First-principles data

Au5Zn2Al3 (space group P-1) by r2SCAN → states at the Fermi level per eV per atom of its element (Au 5d) 0.070, states at the Fermi level per eV per atom of its element (Zn 3d) 0.006, states at the Fermi level per eV per atom of its element (Al 3p) 0.33
CuCd$_2$GaTe$_4$ (space group I$\bar{4}$2m) by r2SCAN+rVV10 → elastic constant (C11) 63.3 GPa, elastic constant (C12) 40.5 GPa, elastic constant (C13) 41.5 GPa, elastic constant (C33) 67.8 GPa, elastic constant (C44) 24.8 GPa, elastic constant (C66) 26.7 GPa
Ca$_3$Pd$_6$PtB$_2$ (space group R$\bar{3}$m) by r2SCAN → unscreened plasma energy of free electrons 2.77 eV, least unscreened plasma energy over polarisations 2.26 eV, lowest plasmon 9.50 eV, plasmonic quality −ε1/ε2 at 633 nm 0.27, sunlight absorbed by an opaque piece 39 %, daylight through a 10 nm film 27 %
CsHgAsS3 (space group P21/c) by r2SCAN+rVV10 → energy above hull 0.0 meV/atom, cohesive energy 2.94 eV/atom, density 4.77 g/cm³, formation energy with spin-orbit coupling -0.643 eV/atom
SrNb$_5$O$_8$ (space group P4/m) by r2SCAN → elastic constant (C16) -2.6 GPa
Ag$_3$CrSe$_4$ (space group P$\bar{4}$3m) by r2SCAN+rVV10 → nearest neighbours (Cr–Se) 2.38 Å, nearest neighbours (Ag–Se) 2.58 Å
CsRh$_5$Se$_8$ (space group C2/m) by r2SCAN → computed least direct gap 0.72 eV
Sr$_3$Ga$_3$Ge$_2$ (space group Cmcm) by r2SCAN (remark: metallic, and in good metals electrons carry most of the heat) → bulk over shear modulus 1.40, longitudinal sound speed 4.23 km/s, transverse sound speed 2.56 km/s, mean sound speed 2.83 km/s, Debye temperature 284 K, minimum lattice thermal conductivity 0.59 W/(m K)